DFT results

crystal	system	functional	remark	result
defect complex of an indium vacancy and an added hydrogen atom near the a-Al2O3/a-In3GaZn2O8 heterointerface	z = 2.3 Å into amorphous In3GaZn2O8, with z = 0 at interface 1	DFT-r2SCAN	one site in one model; the glass itself may hold the carrier; the passivant doesn't stay bonded at the defect; the same calculation in HSE06 missed its lab check	Et − Ev (+1/0), a-In3GaZn2O8 0.36 eV
gaseous AuMe(NH3)⁺	doublet, cation of: ammine(methyl)gold	ωB97X-D3(BJ)	-	Hirshfeld charge q(Au) 0.54 e; methyl ligand Hirshfeld charge q(Me) 0.12 e; Hirshfeld charge on the NH3 ligand 0.34 e; spin population (Hirshfeld) of the gold atom 0.55; net Hirshfeld spin population (α − β) on Me 0.44; Hirshfeld spin population of the ammine ligand 0.01